Simulation summary

transition-state theory on rev-vdW-DF2//r2SCAN+rVV10 predicts that the reaction butanal → C4H8O(CH3)* (in which the surface's Si-C bond parts, with what it took from the surface in brackets) on methylated a-SiO<sub>2</sub> representing SiOCH, with surface densities of 2.8 nm⁻² for Si-CH<sub>3</sub> and 1.4 nm⁻² for OH (supercell area 1.45 nm², p<sub>gas</sub> = 10 Pa) (remark: this method missed its lab check on sticking probabilities; one patch of a glass that a learned potential made; the slab may have a lower form; with estimated vibrations) has a common logarithm of the forward reaction rate coefficient (per second, from the adsorbed state) at 250 °C of -13.5.